Mo [Im-3m], adsorbed atomic Br on the (110) surface, unreconstructed, with the step along [1-11], on the vicinal (5 4 -1) surface with terraces 11.5 Å wide, one Br per 8.1 Å of step, with Br at the step, bonded to 2 Mo of the step's edge
functional: r2SCAN+rVV10 on rescaled PBEsol geometries
remark: not checked against measurements
energy relative to the most stable terrace site: -0.29 eV

w-AlN, defect pair of aluminum-site beryllium and aluminum-site germanium, ground-state configuration in each charge state
functional: r2SCAN
remark: not checked against measurements
charge-state +1 relaxation volume, Fermi level pinned to the valence band edge: -1.4 Å3
ΔV$_{rel}$ (q = +1, E$_{F}$ = E$_{C}$): 5.4 Å3
formation energy shift per percent of tensile biaxial (001) strain, q = +1, at E$_{F}$ = E$_{V}$: 160 meV/%
minimum ∂E$_{form}$/∂ε over orientations, uniaxial tension along [100] with lateral relaxation, charge state +1, Fermi level at E$_{v}$: 54 meV/%
max. dE_f/dε over orientations (uniaxial stress ∥ [100], tensile ε > 0, q = +1, E$_{F}$ = E$_{VBM}$): 60 meV/%

(111) face of bare nickel, ordered monolayer of the amine C12H27N (R-NH2 → RNH2*, R = dodecyl)
functional: optB88-vdW on rev-vdW-DF2 geometries
remark: not checked against measurements; a small difference, which magnifies errors
ΔE per added molecule (3.85 → 4.81 molecules/nm², ΔE < 0 favorable): -2.1 eV
ΔE per added molecule (4.81 → 5.50 molecules/nm², ΔE < 0 favorable): -1.7 eV

Ge(100)-(2×1), with one OH and one H on each dimer, and every OH on the same side of the row, etch step (*Ge)2(*GeH)Ge(OH) + HF(g) → (*Ge)2(*GeH)GeF + H2O(g) (HF replacing OH), at the Ge that starts bonded to O at 1.80, Ge at 2.44, Ge at 2.45 and Ge at 2.52 Å, whose 1.80 Å bond breaks, 1.28 nm² cell
functional: HSE06-D3(BJ)//r2SCAN+rVV10 with a ωB97M-V cluster correction
remark: not checked against measurements
E$_{ads}$ = E(surface + reactant) − E(surface) − E(reactant): -0.72 eV
E(separated products) − E(separated reactants): -0.25 eV
energy change on forming the adsorbed products from the separated reactants: -0.79 eV
E$_{des}$ of the gaseous product: 0.54 eV

RuAl/Hf$_{0.5}$Zr$_{0.5}$O$_{2}$/RuAl capacitor (polar Pca2_1 (001) film, (110) electrodes, short-circuited), 8 cation planes thick, ordered alloy, CsCl-type RuAl strained to fit the film, abrupt single-domain model, polarization counted from cubic fluorite, with 1/2 O removed and 1/2 N added for each outermost cation at its top interface
functional: RPBE on r2SCAN+rVV10 geometries
remark: not checked against measurements; such voltages were far off in lab checks, mostly with the wrong sign
(φ$_{n}$^top − φ$_{n}$^bottom)/e at zero displacement field: 0.01 V

SiO2 on Si3N4, Si atom (bonded to 2 O at 1.62 to 1.63 Å, 1 N at 1.72 Å and 1 Si at 2.43 Å; 1.2 Å from the defect's centre; 0.2 Å into the amorphous Si3N4 from the interface) at an O vacancy (charge 0; 0.3 Å into the amorphous Si3N4 from the interface) in a stack
functional: PBEsol ΔSCF on HSE06 geometries
remark: atoms' shifts narrowly missed their lab check; one small model of the interface; the frozen core made Si's shifts 12% too large in test molecules
Si 2p binding energy shift with respect to the same atom without the defect: -0.70 eV
contribution of initial-state effects to the silicon 2p XPS shift compared with the same atom without the defect: -0.20 eV
core-hole screening contribution to the Si 2p shift with respect to the same atom in the absence of the defect: -0.50 eV

hydroxylated α-cristobalite SiO$_{2}$(101) (single silanols, 4.9 OH/nm²), band of the Si-O stretch of OH bonded to Si (mixed with the bend of OH bonded to Si; motion of the slab's own bonds; 6 modes per cell) at the reacting site before the step O-H* + SiMe2(NMe2)2 → O-SiMe(NMe2)2* + CH4, 1.6 nm² supercell
functional: rev-vdW-DF2
remark: not checked against measurements
out-of-plane IR intensity per cell: 400 km/mol

gaseous IrCp(CO)(NCMe), name: (acetonitrile)(carbonyl)(cyclopentadienyl)iridium
functional: ωB97M-V//ωB97X-D3(BJ)
Ir 5d character of the excess-electron orbital in the relaxed anion: 51 %
C 2p character of the excess-electron orbital in the relaxed anion: 34 %
N 2p character of the excess-electron orbital in the relaxed anion: 8 %
O 2p character of the excess-electron orbital in the relaxed anion: 5 %
rms radius of the added electron's orbital at the anion equilibrium geometry: 2.0 angstrom